DFT results

DFT-HSE06 predicts that an As substitutional on Te (AsTe) (site 4 of 5) in Pb5Cd2Se2Te5 (space group #8) (1 in every 15 substituted) (remark: doubtful: a missing or small moment may come from starting with too little spin, or none) has a calculated energy separation between the highest filled and lowest empty states of 0.000 eV. DFT-r2SCAN gives Er substituting for Sc in thortveitite (Sc2Si2O7) (space group C2/m) (1 in 8) a calculated energy separation between the highest filled and lowest empty states of 3.357 eV. DFT-PBEsol predicts that a Sb substitutional on S (SbS) (site 1 of 3) in tetragonal In2S3 (1 in every 24 substituted) has a calculated energy separation between the highest filled and lowest empty states of 0.000 eV. DFT-HSE06 predicts that a neutral Si vacancy (site 1 of 5) in SiGe (space group Pmm2) (64-atom cell) (remark: doubtful: a label or description may not fit the structure that was computed) has a calculated energy separation between the highest filled and lowest empty states of 0.000 eV. HSE06+D3(BJ) predicts that a neutral vacant O site (VO) (site 2 of 2) in alpha-CuP2O4H4 (44-atom supercell) has a calculated energy separation between the highest filled and lowest empty states of 3.087 eV, a total magnetic moment per cell of 4 μ_B and a largest on-site spin moment of 0.777 μ_B. DFT-r2SCAN predicts that a Bi substitutional on Zr (BiZr) in ZrPdSi (space group #62) (x_Bi = 25%) has a calculated energy separation between the highest filled and lowest empty states of 0.000 eV. DFT-HSE06 gives a Sb substitutional on Pd (SbPd) in L12 Pd3Sn (space group #221) (1 in every 24 substituted) a calculated energy separation between the highest filled and lowest empty states of 0.000 eV. DFT (LDA) predicts that a neutral Al-on-P antisite defect (AlP) (next to 1 Al and 3 In) in InAlPAs (space group #160) (32-atom supercell) has a calculated energy separation between the highest filled and lowest empty states of 0.000 eV. DFT-r2SCAN gives an Au substitutional on Cu (AuCu) in Sr3Cu2Zn2Sb4 (space group #164) (1 in every 8 substituted) a calculated energy separation between the highest filled and lowest empty states of 0.000 eV. r²SCAN+rVV10 gives a neutral native Mn interstitial (Mn(i)) in VMn2Se3 (space group #6) (24-atom supercell) a calculated energy separation between the highest filled and lowest empty states of 0.000 eV. DFT-PBEsol predicts that a Cd substitutional on Ru (CdRu) in RuAl2 (space group #139) (1 in every 16 substituted) has a calculated energy separation between the highest filled and lowest empty states of 0.000 eV. DFT-HSE06 gives V substituting for Bi in Bi2Si3O9 (space group P63/m) (1 in 4) a calculated energy separation between the highest filled and lowest empty states of 3.183 eV, a total magnetic moment per cell of 2 μ_B and a largest on-site spin moment of 1.864 μ_B. DFT-PBEsol predicts that a sheet of TiSnS3Se has a calculated energy separation between the highest filled and lowest empty states of 0.000 eV. DFT-r2SCAN gives Se substituting for O in rutile SnO2 (space group P42/mnm) (12.5% Se) a calculated energy separation between the highest filled and lowest empty states of 0.191 eV. DFT-r2SCAN predicts that Hg6SeTe5 (space group Pm) has a calculated energy separation between the highest filled and lowest empty states of 0.000 eV. DFT-HSE06 gives a neutral native B interstitial (B(i)) in Al3B2P5 (space group #160) (30-atom supercell) a calculated energy separation between the highest filled and lowest empty states of 0.000 eV.